First-principles data

atomic Ru adsorbed on Ru(0001) precovered with 5.9 N per nm², 1.02 nm² cell by rev-vdW-DF2 -> shortest Ru_ads–Ru_surf distance 2.59 Å